Calculations on a surface Hf atom (bonded to 6 O, and to N of the adsorbate; 3.2 Å below the adsorbate-free surface's top heavy atom) beside intact adsorbed tBuNH2 on amorphous HfO$_2$ surface at a coverage of 6.7 OH per nm² (surface coverage 0.84 nm⁻²) with r2SCAN ΔSCF on r2SCAN+rVV10 geometries (remark: its lab check passed, but had no case like this; one small patch, and a learned potential made the glass; its calibration, in a metal, may not carry over; less sure for a transition metal in a compound) yield a Hf 4f7/2 BE (vs. E$_{vac}$ of the adsorbate-free surface, one-point calibration to experiment) of 20.74 eV.